alpha-quartz silica, phosphorus dopant on a silicon site complexed with a boron dopant on a silicon site (P<sub>Si</sub>–B<sub>Si</sub>), charge +1, spin 1/2, about C1 symmetry, nucleus: O with 1 B at 1.46 Å and 1 Si at 1.67 Å, 2.17 Å from the atom with the most spin by HSE -> p contribution to the site's PAW-sphere spin magnetisation 0.368 electrons